missing O atom near the interface of amorphous HfO2 with amorphous InGaZn4O7, 2.9 Å into the amorphous InGaZn4O7 from interface 2, total charge 0, reaction: the O vacancy + H2 → 2 H on its cations; r2SCAN (remark: one path at one site in one model; the reactants have a lower arrangement; not checked against measurements); E_IS relative to neutral site + H2(g) 0.61 eV
regular Al-Sn bond near the interface of amorphous Al2O3 on SnO(001), 0.7 Å into the SnO from interface 1, total charge 0, reaction: Al-Sn + H2 → Al-H + H-Sn; HISS (remark: one path at one site in one model; the reactants have a lower arrangement; not checked against measurements); E_IS relative to neutral site + H2(g) 0.08 eV
non-defective In–O linkage near the a-SiO2/a-InGaZnO4 heterointerface (model 2), 0.2 Å into the amorphous SiO2 from interface 2, total charge 0, reaction: In-O + H2 → In-H + H-O; r2SCAN (remark: one path at one site in one model; may include a change elsewhere in the stack; not checked against measurements); E_IS relative to neutral site + H2(g) -0.02 eV; TS energy referenced to the separated reactants, neutral site and gas-phase H2 1.30 eV; final-state energy relative to the isolated neutral site and gas-phase H2 1.13 eV
O vacancy in the near-interface region of crystalline monoclinic HfO2(001) on amorphous SiO2, 6.0 Å into the amorphous SiO2 from interface 1, total charge 0, reaction: Si-Si + H2 → Si-H + H-Si; r2SCAN+rVV10 (remark: one path at one site in one model; an end point may not be fully relaxed; the path dips below its start; the reactants have a lower arrangement; not checked against measurements); E_IS relative to neutral site + H2(g) 0.02 eV
an O vacancy near the interface of SiO2 on the polar faces of 4H-SiC, 3.1 Å into the amorphous SiO2 from interface 1, the Si face, (0001), of 4H-SiC against SiO2, total charge 0, reaction: Si-Si + H2 → Si-H + H-Si; RPBE (remark: one path at one site in one model; not checked against measurements); E_IS relative to neutral site + H2(g) 0.97 eV; TS energy referenced to the separated reactants, neutral site and gas-phase H2 2.50 eV; final-state energy relative to the isolated neutral site and gas-phase H2 0.19 eV
normal Al-O bond near the interface of a-Al2O3 on a-InGaZnO4, 0.8 Å into the amorphous Al2O3 from interface 2, total charge 0, reaction: Al-O + H2 → Al-H + H-O; RPBE (remark: one path at one site in one model; not checked against measurements); E_IS relative to neutral site + H2(g) 1.21 eV; final-state energy relative to the isolated neutral site and gas-phase H2 1.69 eV
near-interfacial oxygen vacancy in the Si4O5N2/Si(001) system, 0.8 Å into the amorphous Si4O5N2 from interface 1, total charge 0, reaction: among the atoms of Si-Si + H2, a step that breaks H-H and forms Si-H and Si-H; r2SCAN+rVV10 (remark: one path at one site in one model; not checked against measurements); E_IS relative to neutral site + H2(g) 0.29 eV; final-state energy relative to the isolated neutral site and gas-phase H2 -1.70 eV
a regular Al-O bond near the interface of amorphous Al2O3 on amorphous In3GaZn2O8, 2.8 Å into the amorphous Al2O3 from interface 2, total charge 0, reaction: Al-O + H2 → Al-H + H-O; r2SCAN (remark: one path at one site in one model; not checked against measurements); E_IS relative to neutral site + H2(g) 1.40 eV; TS energy referenced to the separated reactants, neutral site and gas-phase H2 1.99 eV
an O vacancy near the interface of amorphous HfO2 on amorphous InGa3Zn2O8, 0.7 Å into the amorphous InGa3Zn2O8 from interface 1, total charge 0, reaction: the O vacancy + H2 → 2 H on its cations; RPBE (remark: one path at one site in one model; an end point may not be fully relaxed; not checked against measurements); E_IS relative to neutral site + H2(g) 0.75 eV
normal Ga-O bond near the interface of a-Al2O3 on a-InGa3Zn2O8, 1.3 Å into the amorphous Al2O3 from interface 1, total charge 0, reaction: among the atoms of Ga-O + H2, a step that breaks H-H and forms O-H and Al-H; r2SCAN (remark: one path at one site in one model; not checked against measurements); E_IS relative to neutral site + H2(g) 1.00 eV; final-state energy relative to the isolated neutral site and gas-phase H2 1.94 eV
an O vacancy near the interface of Al2O3 on GaN(0001), 0.8 Å into the amorphous Al2O3 from interface 1, the Ga face, (0001), of GaN against Al2O3, total charge 0, reaction: the O vacancy + H2 → 2 H on its cations; r2SCAN+rVV10 (remark: one path at one site in one model; not checked against measurements); E_IS relative to neutral site + H2(g) 0.63 eV; TS energy referenced to the separated reactants, neutral site and gas-phase H2 1.88 eV; final-state energy relative to the isolated neutral site and gas-phase H2 -0.26 eV
a regular Hf-O bond near the interface of amorphous HfO2 on monolayer WS2, 2.2 Å into the amorphous HfO2 from interface 1, total charge 0, reaction: Hf-O + H2 → Hf-H + H-O; RPBE (remark: one path at one site in one model; not checked against measurements); E_IS relative to neutral site + H2(g) 0.95 eV; TS energy referenced to the separated reactants, neutral site and gas-phase H2 1.47 eV; final-state energy relative to the isolated neutral site and gas-phase H2 1.38 eV
a regular Al-O bond near the interface of orthorhombic Hf0.5Zr0.5O2(100) on amorphous Al2O3, 1.1 Å into the amorphous Al2O3 from interface 1, total charge 0, reaction: Al-O + H2 → Al-H + H-O; r2SCAN+rVV10 (remark: one path at one site in one model; an end point may not be fully relaxed; not checked against measurements); E_IS relative to neutral site + H2(g) 1.77 eV; TS energy referenced to the separated reactants, neutral site and gas-phase H2 2.49 eV; final-state energy relative to the isolated neutral site and gas-phase H2 2.11 eV
an O vacancy near the interface of amorphous HfO2 on amorphous Al2O3, 0.1 Å into the amorphous Al2O3 from interface 1, total charge 0, reaction: the O vacancy + H2 → 2 H on its cations; HISS (remark: one path at one site in one model; not checked against measurements); E_IS relative to neutral site + H2(g) -0.28 eV; final-state energy relative to the isolated neutral site and gas-phase H2 -1.67 eV
normal Si-O bond near the interface of a-ZrO2 on a-SiO2, 1.4 Å into the amorphous SiO2 from interface 1, total charge 0, reaction: Si-O + H2 → Si-H + H-O; r2SCAN+rVV10 (remark: one path at one site in one model; not checked against measurements); E_IS relative to neutral site + H2(g) -0.12 eV; TS energy referenced to the separated reactants, neutral site and gas-phase H2 3.83 eV
an O vacancy near the interface of Al2O3 on Si(001), 0.2 Å into the amorphous Al2O3 from interface 1, the upper (001) face of Si against Al2O3, total charge 0, reaction: among the atoms of the O vacancy + H2, a step that breaks Si-Si, Al-O, O-Al, O-Al and H-H and forms Si-H, Si-H, Si-H and Al-H; RPBE (remark: one path at one site in one model; not checked against measurements); E_IS relative to neutral site + H2(g) 0.59 eV; final-state energy relative to the isolated neutral site and gas-phase H2 1.22 eV
regular Hf-O bond near the interface of amorphous HfO2 on monolayer MoS2, 2.1 Å into the amorphous HfO2 from interface 1, total charge 0, reaction: Hf-O + H2 → Hf-H + H-O; HSE06+D3(BJ) (remark: one path at one site in one model; not checked against measurements); E_IS relative to neutral site + H2(g) 0.31 eV; TS energy referenced to the separated reactants, neutral site and gas-phase H2 0.96 eV; final-state energy relative to the isolated neutral site and gas-phase H2 0.72 eV
regular Si-N bond near the interface of Si3N4 on Si(001), 0.5 Å into the Si from interface 1, total charge 0, reaction: Si-N + H2 → Si-H + H-N; r2SCAN+rVV10 (remark: one path at one site in one model; not checked against measurements); E_IS relative to neutral site + H2(g) 0.07 eV; TS energy referenced to the separated reactants, neutral site and gas-phase H2 1.56 eV; final-state energy relative to the isolated neutral site and gas-phase H2 0.07 eV
regular Hf-O bond near the interface of HfO2 on Si(001), 1.7 Å into the amorphous HfO2 from interface 1, the upper (001) face of Si against HfO2, total charge 0, reaction: among the atoms of Hf-O + H2, a step that breaks Si-O and H-H and forms Si-H, O-Hf and O-H; HSE06 (remark: one path at one site in one model; an end point may not be fully relaxed; the path dips below its start; not checked against measurements); E_IS relative to neutral site + H2(g) 0.36 eV
a regular As-As bond near the interface of Al2O3 on As-terminated In0.5Ga0.5As(001), 1.2 Å into the In0.5Ga0.5As from interface 1, the upper As-terminated (001) face of In0.5Ga0.5As against Al2O3, total charge 0, reaction: among the atoms of As-As + H2, a step that breaks As-As and H-H and forms As-H and As-H; HISS (remark: one path at one site in one model; not checked against measurements); E_IS relative to neutral site + H2(g) 0.18 eV; final-state energy relative to the isolated neutral site and gas-phase H2 0.51 eV
regular Si-O bond near the interface of SiO2 on the polar faces of Al0.25Ga0.75N, 1.6 Å into the amorphous SiO2 from interface 1, the metal face, (0001), of Al0.25Ga0.75N against SiO2, total charge 0, reaction: Si-O + H2 → Si-H + H-O; r2SCAN+rVV10 (remark: one path at one site in one model; may include a change elsewhere in the stack; not checked against measurements); E_IS relative to neutral site + H2(g) -0.08 eV; TS energy referenced to the separated reactants, neutral site and gas-phase H2 1.16 eV; final-state energy relative to the isolated neutral site and gas-phase H2 -0.36 eV
normal Hf-O bond near the interface of a-HfO2 on a-In3GaZn2O8, 0.8 Å into the amorphous HfO2 from interface 1, total charge 0, reaction: Hf-O + H2 → Hf-H + H-O; r2SCAN+rVV10 (remark: one path at one site in one model; not checked against measurements); E_IS relative to neutral site + H2(g) 0.87 eV; TS energy referenced to the separated reactants, neutral site and gas-phase H2 1.41 eV; final-state energy relative to the isolated neutral site and gas-phase H2 0.97 eV
regular Si-Si bond near the interface of SiO2 on relaxed Si0.25Ge0.75(001), 0.7 Å into the Si0.25Ge0.75 from interface 2, total charge 0, reaction: Si-Si + H2 → Si-H + H-Si; HSE06 (remark: one path at one site in one model; not checked against measurements); E_IS relative to neutral site + H2(g) 1.41 eV; final-state energy relative to the isolated neutral site and gas-phase H2 1.07 eV
oxygen vacancy near the interface between Al2O3 and Ga-terminated GaAs(001), 0.1 Å into the amorphous Al2O3 from interface 1, the upper cation-terminated (001) face of GaAs against Al2O3, total charge 0, reaction: the O vacancy + H2 → 2 H on its cations; RPBE (remark: one path at one site in one model; not checked against measurements); E_IS relative to neutral site + H2(g) 0.97 eV; TS energy referenced to the separated reactants, neutral site and gas-phase H2 1.40 eV; final-state energy relative to the isolated neutral site and gas-phase H2 0.17 eV